| compound | case | theory | remark | result |
|---|---|---|---|---|
| atomic F adsorbed on amorphous SiO2 with 4.1 F per nm² | coverage 0.69 per nm² | rev-vdW-DF2//r2SCAN+rVV10 | not checked against measurements; one small patch, and a learned potential made the glass; the surface is metastable, as it has a lower form; a bond of the surface opens | adsorption energy (negative if bound) -1.90 eV; adsorption energy (against half a free F2 molecule) -0.72 eV |
| AlMe2Cl adsorbed on hydroxylated α-Al2O3(0001), with 5.1 terminal OH and 5.1 bridging OH per nm² | coverage 0.73 per nm², intact | RPBE-D3//r2SCAN+rVV10 | not checked against measurements; counts from the monomer, though the vapour can be largely dimers | adsorption energy (negative if bound) -1.57 eV |
| acetic acid adsorbed on hydroxylated monoclinic HfO2(001), with 7.6 bridging OH per nm² | coverage 0.95 per nm², intact | rev-vdW-DF2//r2SCAN+rVV10 | not checked against measurements; at best metastable, as a reacted form is lower in r2SCAN+rVV10 | adsorption energy (negative if bound) -1.20 eV |
| BH$_2$OC(CF$_3$)(CHC(CF$_3$)(O)) on Rh(211) | - | rev-vdW-DF2 | this method missed its lab check | adsorption energy (negative if bound) -2.88 eV; formation energy (against BH3(g), H2O(g), CH4(g), HF(g) and H2(g)) 5.30 eV |
| BuNH2 adsorbed on Si(100)-(2×1), with one Cl on each dimer atom | coverage 0.85 per nm², intact | RPBE-D3//r2SCAN+rVV10 | not checked against measurements | adsorption energy (negative if bound) -0.30 eV |
| H$_2$S adsorption on chlorinated rutile-phase TiO$_2$(110) (2.6 Cl_t and 2.6 Cl_br per nm²) | coverage 0.87 per nm², intact | r2SCAN+rVV10 | not checked against measurements; depends on the slab's thickness | adsorption energy (negative if bound) -0.92 eV |
| MeOH adsorbed on amorphous Si3N4 with 4.3 NH2 and 4.3 NH per nm² | coverage 0.86 per nm², intact | HSE06-D3//r2SCAN+rVV10 | not checked against measurements; one small patch, and a learned potential made the glass; the surface is metastable, as it has a lower form | adsorption energy (negative if bound) -0.76 eV |
| SiHCl$_3$ on the Si-terminated tetragonal MoSi$_2$(112) surface at an initial F coverage of 16.9 atoms/nm² | 1.24 nm² cell | r2SCAN+rVV10//rev-vdW-DF2 | the same calculation in rev-vdW-DF2 missed its lab check on clean surfaces; the surface itself rearranges; may include a further rebuilding of the surface | adsorption energy (negative if bound) -0.42 eV; change in adsorption energy from the clean surface (positive if weaker) -0.01 eV |